Calculated properties

| compound | symmetry | functional | hole effective mass (harmonic mean over directions) [m₀] | G_VRH [GPa] | VRH-averaged elastic modulus E [GPa] | C11 [GPa] | C12 [GPa] |
|---|---|---|---|---|---|---|---|
| zinc silicon nitride | P3m1, trigonal | PBEsol | 0.661 | 95.05 | 242.8 | 323.2 | 129.1 |